Task: estimate the r2SCAN+rVV10 result for the (100) facet of Ba2Ge2Te5 [Pna21] (top layer Te, then Ge and Te).
Answer: calculated band gap at the surface 0.97 eV

Q: What does r2SCAN meta-GGA give for the (110) surface of Bi3NbO7 [P-1] (ending in half a plane of Bi over 2 O)?
A: The calculated band gap at the surface is 2.77 eV.

Task: estimate the r2SCAN+rVV10 result for the (100) facet of Cs2Te2 [Pbam] (top layer Cs, then Te).
Answer: calculated band gap at the surface 1.31 eV

Task: estimate the r2SCAN meta-GGA result for the (010) surface of Ca3Si2O7 [P21/c] (ending in Ca over Ca, Ca and 3 O).
Answer: calculated band gap at the surface 4.31 eV

Q: What does r2SCAN meta-GGA give for the (10-10) surface of Ga(IO3)3 [P63] (ending in O over O, I and O)?
A: The calculated band gap at the surface is 3.23 eV.

Task: estimate the r2SCAN+rVV10 result for the (001) facet of K2SmP2S7 [C2] (top layer K, then S) (remark: 4f levels left out).
Answer: calculated band gap at the surface 2.60 eV

Task: estimate the r2SCAN meta-GGA result for the (010) surface of Al2GeO5 [Cmcm] (ending in 2 O over 2 Al).
Answer: calculated band gap at the surface 3.93 eV

Task: estimate the r2SCAN+rVV10 result for the (102) surface of AgAlTe2 [I-42d] (ending in Te over Ag2Al2Te2).
Answer: calculated band gap at the surface 1.47 eV